{"compound": "trigonal LiNbO3", "method": "PBEsol, with HSE06's band energies", "remark": "not converged", "electron mobility from full matrix elements, along the best axis [cm²/(V s)]": 8, "electron mobility along c [cm²/(V s)]": 8}
{"compound": "zinc-blende GaN", "space_group": "F-43m", "system": "carriers: electrons", "method": "PBEsol, with HSE06's band energies", "electron mobility from full matrix elements, along the best axis [cm²/(V s)]": 2200, "weighted electron mobility, the mobility times the density-of-states mass to the power 3/2 [cm²/(V s)]": 190, "momentum relaxation time of electrons [fs]": 250, "size of the Seebeck coefficient with 10¹⁸ electrons per cm³, by that model [μV/K]": 250, "acoustic phonons' share of the electrons' resistance, to the nearest 5% [%]": 10, "electrons' density-of-states mass on HSE06's bands [mₑ]": 0.19}